RuIr (110) (#123), 9.5 Å film
functional: GGA-PBEsol
D(E) averaged from about 0.2 eV below to about 0.2 eV above E$_{F}$: 1.193 states/eV per atom

NbMo, (100)-cut slab, about 8 Å thick, with Re for the outermost Mo
functional: RPBE
computed bandgap: 0.00 eV

Zn2SiGeAs4 (I-4), Bi substituting for Ge, 1 in 4
functional: r²SCAN+rVV10
remark: doubtful
net magnetic moment of the simulation cell (spin only): 0.111 Bohr magnetons
largest on-site spin moment: 0.009 Bohr magnetons

VNbO4 (I-4m2), (100) surface, 3.9 Å film
functional: GGA-PBEsol
D(E) averaged from about 0.2 eV below to about 0.2 eV above E$_{F}$: 0.469 states/eV per atom
spin polarization P close to the Fermi level: 79.37 %
largest on-site spin moment: 1.367 Bohr magnetons